With GGA-PBEsol, we obtain for CuTl5O2Te [P4/mmm, No. 123] a wavenumber of the lowest-lying optical phonon at the Brillouin zone centre (negative if imaginary) of -137.8 1/cm.

Calculations on NbCuO3 [P21/c, No. 14] with GGA-PBEsol yield a wavenumber of the lowest-lying optical phonon at the Brillouin zone centre (negative if imaginary) of 69.51 1/cm, a photon energy at which the absorption coefficient reaches 10 μm⁻¹ of 1.532 eV, a reflectance R at λ = 589 nm of 36.31 %, a n at 589 nm of 3.275, an imaginary part of the refractive index at 589 nm of 1.515 and a n at 193 nm of 1.910.

Calculations on C10H6B2F4N4 [C2/m] with r2SCAN+D3(BJ) yield a wavenumber of the lowest-lying optical phonon at the Brillouin zone centre (negative if imaginary) of 60.45 1/cm.

With EAM (force field), we obtain for Al2NiCo [Fm-3m, No. 225] a wavenumber of the lowest-lying optical phonon at the Brillouin zone centre (negative if imaginary) of 167.4 1/cm.